First-principles data

- NbRh3 in Pm-3m, Sb substituting for Nb, 25% Sb: DFT-r2SCAN near-Fermi-level density of states (DOS, window half-width ≈ 0.4 eV) 0.655 states/eV per atom
- TaNbW2Co8 in P3m1, neutral Co vacancy (site 1 of 4), 36-atom cell: DFT-PBEsol near-Fermi-level density of states (DOS, window half-width ≈ 0.4 eV) 1.453 states/eV per atom, spin polarization ratio near the Fermi energy -4.89 %, net μ<sub>spin</sub> per cell 3.509 μB, maximum site-projected spin moment 0.744 μB
- IrNiGe2Si2 in R-3m, neutral Si-on-Ir antisite, 24-atom cell: r2SCAN+rVV10 near-Fermi-level density of states (DOS, window half-width ≈ 0.4 eV) 0.304 states/eV per atom
- Y<sub>3</sub>Ag<sub>2</sub>Al<sub>7</sub> in C2/m, point defect Zn<sub>Al</sub> (6-fold site), 1 in 21: DFT-r2SCAN near-Fermi-level density of states (DOS, window half-width ≈ 0.4 eV) 0.363 states/eV per atom
- Nb2AlSb3 in P-4m2, Si substituting for Sb (8-fold site), 1 in 24: SG4 near-Fermi-level density of states (DOS, window half-width ≈ 0.4 eV) 0.291 states/eV per atom
- Zr2VCo3 in R-3m: DFT-HSE06 near-Fermi-level density of states (DOS, window half-width ≈ 0.4 eV) 0.578 states/eV per atom
- Zr5Sn3Si in P63/mcm, neutral Sn vacancy, 36-atom cell: DFT-PBEsol near-Fermi-level density of states (DOS, window half-width ≈ 0.4 eV) 0.670 states/eV per atom
- MgCu<sub>2</sub>O<sub>3</sub> in Pmmn, point defect Fe<sub>Mg</sub>, 1 in 8: DFT-PBEsol (remark: doubtful: the cells may be in different spin or electronic states, so their differences needn't come from the stated change) near-Fermi-level density of states (DOS, window half-width ≈ 0.4 eV) 0.359 states/eV per atom
- CaNiCN in P4/nmm, point defect O<sub>N</sub>, 1 in 8: PBEsol+U near-Fermi-level density of states (DOS, window half-width ≈ 0.4 eV) 0.295 states/eV per atom
- Ba<sub>6</sub>Au<sub>3</sub>Cu<sub>9</sub>Zn<sub>2</sub>As<sub>10</sub> in P1, middle pair: DFT-PBEsol near-Fermi-level density of states (DOS, window half-width ≈ 0.4 eV) 0.293 states/eV per atom
- Mo₂S₈TiW in Pmm2, No. 25, Sb substituting for Mo (site 2 of 2), substituted fraction x = 1/4: HISS near-Fermi-level density of states (DOS, window half-width ≈ 0.4 eV) 0.139 states/eV per atom
- Ta<sub>4</sub>TiV<sub>3</sub>Fe<sub>4</sub> in P2/m: DFT-r2SCAN near-Fermi-level density of states (DOS, window half-width ≈ 0.4 eV) 1.007 states/eV per atom, shear modulus (VRH average) 88.55 GPa, Young's modulus (Voigt–Reuss–Hill average) 235.8 GPa, ΔE<sub>mix</sub> vs. Imma TaVFe and Imma TaTiFe 21.79 meV/atom, ν (Hill average) 0.332, longitudinal wave speed c<sub>L</sub> in a polycrystal 5.540 km s⁻¹